Simulation summary

Crystal	Symmetry	System	Functional	Result
NbIr	P4/mmm	Lu substituting for Nb, 25% Lu	r2SCAN meta-GGA	unit-cell parameter a 2.954 angstrom; c lattice constant 3.774 angstrom; mean dopant-site bond length (CN = 12) 2.861 angstrom; lattice volume change on a per-atom basis 3.943 %
Mg2TeO5	C2/c	In substituting for Mg, 8.33% In	r2SCAN meta-GGA	unit-cell parameter a 10.45 angstrom; cell length b 5.197 angstrom; c lattice constant 7.235 angstrom; mean dopant-site bond length (CN = 6) 2.181 angstrom; lattice volume change on a per-atom basis 2.431 %
cubic Co3GaC (cobalt gallium carbide)	Pm-3m	substitutional B impurity at the C site (BC), 1 in 7	r2SCAN meta-GGA	unit-cell parameter a 3.701 angstrom; mean dopant-site bond length (CN = 6) 1.886 angstrom; lattice volume change on a per-atom basis 0.452 %
tetragonal PdSi3P4	I-42m	substitutional As impurity at the Si site (AsSi) (site 1 of 2), 1 in 12	r2SCAN meta-GGA	unit-cell parameter a 5.295 angstrom; c lattice constant 10.50 angstrom; mean dopant-site bond length (CN = 4) 2.355 angstrom; lattice volume change on a per-atom basis 1.068 %
Cs2PtP2	C2/c	C substituting for P, 1 in 12	DFT (PBEsol)	unit-cell parameter a 6.677 angstrom; cell length b 14.67 angstrom; c lattice constant 6.203 angstrom; mean dopant-site bond length (CN = 3) 1.958 angstrom; lattice volume change on a per-atom basis -1.316 %
ilmenite-type CaSnO3	-	substitutional Cu impurity at the Sn site (CuSn), 1 in 6	r2SCAN meta-GGA	unit-cell parameter a 5.473 angstrom; c lattice constant 15.29 angstrom; mean dopant-site bond length (CN = 6) 2.002 angstrom; lattice volume change on a per-atom basis -1.847 %
NbCrNi14	P4/mmm	Zn substituting for Ni (site 1 of 5), 1 in 28	DFT (PBEsol)	unit-cell parameter a 4.986 angstrom; c lattice constant 6.988 angstrom; mean dopant-site bond length (CN = 12) 2.517 angstrom; lattice volume change on a per-atom basis 0.583 %
RhTeBr	P21/m	-	HSE06+D3	unit-cell parameter a 3.757 angstrom; cell length b 5.236 angstrom; c lattice constant 7.429 angstrom; mass density 7.094 g/cm³; mean nearest-neighbour distance 2.549 angstrom; conventional unit cell angle β 96.11 deg
tetragonal NiIn2Te4 (nickel indium telluride)	I-4	-	r2SCAN meta-GGA	unit-cell parameter a 6.039 angstrom; c lattice constant 12.32 angstrom
tetragonal Zn3GeSb4	I-42m	-	r2SCAN meta-GGA	unit-cell parameter a 5.954 angstrom; c lattice constant 12.61 angstrom
rhombohedral AcOH	R-3m	substitutional S impurity at the O site (SO), 1 in 8	r2SCAN meta-GGA	unit-cell parameter a 4.306 angstrom; c lattice constant 20.83 angstrom; mean dopant-site bond length (CN = 4) 2.762 angstrom; lattice volume change on a per-atom basis 4.855 %
orthorhombic Ti3Ru2NiGa2Al	Amm2	-	r2SCAN meta-GGA	unit-cell parameter a 3.065 angstrom; cell length b 12.14 angstrom; c lattice constant 7.032 angstrom; mass density 7.245 g/cm³; mean nearest-neighbour distance 2.526 angstrom; average nearest-neighbor distance around Ti (CN = 13) 2.824 angstrom
monoclinic CsMoO3 (cesium molybdenum oxide)	P21/m	-	r2SCAN meta-GGA	unit-cell parameter a 6.318 angstrom; cell length b 5.475 angstrom; c lattice constant 7.661 angstrom; mass density 3.703 g/cm³; mean nearest-neighbour distance 2.082 angstrom; conventional unit cell angle β 110.4 deg
rhombohedral KPtF6 (potassium platinum fluoride)	R-3m	-	r2SCAN meta-GGA	unit-cell parameter a 7.505 angstrom; c lattice constant 7.282 angstrom
tetradymite-type Sb2SeTe2	R-3m	In substituting for Sb, 1 in 14	r2SCAN+D3(BJ)	unit-cell parameter a 4.193 angstrom; c lattice constant 30.52 angstrom; mean dopant-site bond length (CN = 6) 2.908 angstrom; lattice volume change on a per-atom basis -0.360 %
tetragonal Ti-Mn-Cu-In compound TiMnCu4In2	P4/mmm	-	DFT (PBEsol)	unit-cell parameter a 4.366 angstrom; c lattice constant 6.057 angstrom